First-principles data

crystal	space group	theory	shear elastic modulus [GPa]	E [GPa]
GaMo₄O₆ (gallium molybdenum oxide)	P4/mbm	r²SCAN	77	199
RbCrVO3F3	Cc	r²SCAN+U	37	95
KCdAs (potassium cadmium arsenide)	Pbca	r²SCAN	13	32
Ga5As5H5IBr4	Cm	r²SCAN+rVV10	16	40
Al₂AsCuSe₂	I4̄m2	r²SCAN	35	90
Ba2BiGaO6	Fm-3m	r²SCAN	81	203
Th₅AlSi₂ (thorium aluminum silicide)	I4/mcm	r²SCAN	34	87
AgCuO₂ (silver copper oxide)	P2/m	r²SCAN+U	18	51